Computed values

MnAu2Ga (space group Fm-3m), -1.2% uniaxial strain along [110]; HISS (remark: doubtful: the k-mesh, or the interpolation on it, may be too coarse); E_strain 0.315 meV per atom; uniaxial tensile stress (negative in compression) -0.523 GPa
NaLiCuPS4 (space group I-4), +1.6% biaxial strain in the (001) plane; PBEsol; E_strain 1.169 meV per atom; direction-averaged in-plane stress σip (positive for tension) 0.608 GPa
Rb₃WO₃F₃ (space group R3, #146), shear strain of +1.5% between the [11̄00] and [112̄0] directions; r2SCAN; E_strain 0.152 meV per atom; shear stress 0.169 GPa
InGaN₂ (space group I4̄2d, #122), (001) in-plane biaxial strain of -1%; PBEsol; E_strain 1.608 meV per atom; direction-averaged in-plane stress σip (positive for tension) -1.911 GPa
YZr₂N₃ (space group I4/mmm, #139), (001) in-plane biaxial strain of -0.5%; SevenNet-0 (machine-learned potential); E_strain 0.990 meV per atom; direction-averaged in-plane stress σip (positive for tension) -2.446 GPa
Co2Ni3Ag (space group P4/mmm), +1.5% biaxial strain in the (001) plane, other dimensions held; SevenNet-0 (machine-learned potential); E_strain 6.403 meV per atom; direction-averaged in-plane stress σip (positive for tension) 5.414 GPa
C40 MoSi₂, (101̄0) in-plane biaxial strain of +1.2%; PBEsol; E_strain 5.986 meV per atom; direction-averaged in-plane stress σip (positive for tension) 5.929 GPa
Be₂HgZnSe₄ (space group Cm, #8), shear strain of +5.4% between the [100] and [010] directions; PBEsol; E_strain 4.790 meV per atom; shear stress 1.354 GPa
stannite-type Cu₂ZnSnSe₄, [110] axis strained by -2.4%, remaining dimensions unchanged; r2SCAN; E_strain 4.576 meV per atom; uniaxial tensile stress (negative in compression) -2.699 GPa
AgF₂H (space group P6₃/mmc, #194), shear strain of +3% between the [11̄00] and [0001] directions; r2SCAN; E_strain 0.089 meV per atom; shear stress 0.069 GPa
CdZn4Te5 (space group P3m1), -1% biaxial strain in the (0001) plane; bond-order (force field); E_strain 1.553 meV per atom; direction-averaged in-plane stress σip (positive for tension) -0.894 GPa
Fr₂BaSrF₆ (space group Fm3̄m, #225), (111) in-plane biaxial strain of +1%; r2SCAN; E_strain 0.701 meV per atom; direction-averaged in-plane stress σip (positive for tension) 0.475 GPa
SnTaNbO₆ (space group Cm, #8), (001) biaxial strain, ε∥ = +1%, ε⊥ = 0; HSE06; E_strain 2.163 meV per atom; direction-averaged in-plane stress σip (positive for tension) 2.265 GPa
Sr2HfO4 (space group Pbam), +3% biaxial strain in the (001) plane, other dimensions held; r2SCAN; E_strain 22.04 meV per atom; direction-averaged in-plane stress σip (positive for tension) 7.332 GPa
SrAl₂O₄ (space group C2, #5), (010) in-plane biaxial strain of -0.75%; r2SCAN; E_strain 0.733 meV per atom; direction-averaged in-plane stress σip (positive for tension) -1.135 GPa
In₂AlP₂As (space group I4̄m2, #119), (001) in-plane biaxial strain of +1.6%; r2SCAN; E_strain 3.857 meV per atom; direction-averaged in-plane stress σip (positive for tension) 1.552 GPa
Mg3Hf2TiIr3Al3 (space group Imm2), -0.75% biaxial strain in the (001) plane; PBEsol; E_strain 0.869 meV per atom; direction-averaged in-plane stress σip (positive for tension) -1.185 GPa
LiTaIrAl (space group F-43m), +4.5% biaxial strain in the (001) plane; LDA; E_strain 47.22 meV per atom; direction-averaged in-plane stress σip (positive for tension) 11.74 GPa
CuHg₂GaTe₃S (space group Cm, #8), (001) in-plane biaxial strain of +3.6%; N12; E_strain 9.831 meV per atom; direction-averaged in-plane stress σip (positive for tension) 1.517 GPa
GaAlP₂ (space group P4̄m2, #115), (001) in-plane biaxial strain of +0.5%; PBEsol; E_strain 0.370 meV per atom; direction-averaged in-plane stress σip (positive for tension) 0.657 GPa
anticotunnite Li₂O, (001) in-plane biaxial strain of -2.4%; r2SCAN+D3(BJ)-ATM; E_strain 5.736 meV per atom; direction-averaged in-plane stress σip (positive for tension) -5.396 GPa
Hf₂GeS₄Se₂ (space group Cm, #8), [010] axis strained by -1.5%, remaining dimensions unchanged; SevenNet-0+D3(BJ) (machine-learned potential); E_strain 1.708 meV per atom; uniaxial tensile stress (negative in compression) -1.693 GPa
SnSi₃ (space group Pmma, #51), -1% [001] uniaxial strain; GFN1-xTB (tight binding); E_strain 0.350 meV per atom; uniaxial tensile stress (negative in compression) -0.607 GPa
MoFe3Si2 (space group P4/mmm), +1.6% uniaxial strain along [001]; MACE-MPA-0 (machine-learned potential); E_strain 2.156 meV per atom; uniaxial tensile stress (negative in compression) 3.825 GPa